Crystal  Symmetry  Case  Functional  Remark  Result
4H-silicon carbide  P63mc  defect pair of phosphorus at the carbon position and phosphorus at the silicon position, on the hexagonal site of C and the quasi-cubic site of Si, net spin 0 μB at charge +2 and 1 μB at charge +1  r²SCAN  one charge is never the lowest (negative U); the pair isn't bound at some charges  generalised configuration coordinate offset ΔQ between the +2 and +1 charge states 1.38 amu^½ Å; max. atomic displacement, +2/+1 0.20 angstrom
α-Al2O3  R-3c  interstitial Mo, net spin 1 μB at charge -1 and 0 μB at charge -2  r²SCAN  one charge is never the lowest (negative U)  generalised configuration coordinate offset ΔQ between the -1 and -2 charge states 1.29 amu^½ Å; max. atomic displacement, -1/-2 0.09 angstrom